DFT results

* Ir3PtAl4 [P4/mmm], neutral V(Pt) center, 32-atom simulation cell, with respect to the elemental phases: optB88-vdW (remark: doubtful: it includes the strain energy of another functional's geometry) energy of formation 1.39 eV
* Mg3Ag7Ga2 [I4/mmm], neutral V(Mg) center (14-fold site), 24-atom simulation cell, with respect to the elemental phases: r²SCAN energy of formation 1.02 eV
* Y4AsTe3 [Cmmm], neutral N interstitial, 32-atom cell, from the pure elements: GGA-PBEsol energy of formation -1.00 eV
* NbMo3S4Se4 [P-6m2], neutral S(Se) center (next to 3 Mo), 36-atom simulation cell, with respect to the elemental phases: HSE06+D3(BJ) (remark: doubtful: it includes the strain energy of another functional's geometry) energy of formation -0.36 eV
* MgGa5 [R32], neutral V(Mg) center, in the gallium-rich limit, using a cell of 24 atoms: r²SCAN energy of formation 0.86 eV
* In3Ga4As7 [R3], neutral V(As) center (site 1 of 3), 28-atom simulation cell, with respect to the elemental phases: r²SCAN energy of formation 3.10 eV
* Ge10Si3C3 [P3m1], neutral V(Ge) center (site 3 of 10), 48-atom simulation cell, with respect to the elemental phases: SG4 (remark: doubtful: it includes the strain energy of another functional's geometry) energy of formation 0.02 eV
* Ni2Cu4Al9 [P-3m1], neutral Al(Cu) center (next to 8 Al and 3 Cu), 45-atom simulation cell, with respect to the elemental phases: LDA (remark: doubtful: it includes the strain energy of another functional's geometry) energy of formation 1.90 eV